r2SCAN on r2SCAN+rVV10 geometries predicts that a surface Al atom (bonded to 5 O; 1.5 Å below the adsorbate-free surface's top heavy atom) beside intact adsorbed SiHCl3 on Al2O3(0001) (α phase, clean surface) (surface coverage 0.73 nm⁻²) (remark: at best metastable, as a reacted form is lower; a bond of the surface opens) has a ground-state Bader charge of Al of 2.50 e and an Al Bader charge (core-hole state, incl. hole charge) of 2.96 e.
r2SCAN on r2SCAN+rVV10 geometries gives an Al atom (bonded to 3 C, and to O of the surface) of intact adsorbed AlEt3 on bare monoclinic-phase HfO2 (-111) substrate (surface coverage 0.76 nm⁻²) a ground-state Bader charge of Al of 2.33 e, an Al Bader charge (core-hole state, incl. hole charge) of 2.44 e and a Bader electrons gained by the adsorbate upon core-hole creation (overestimates the charge transfer) of 0.21.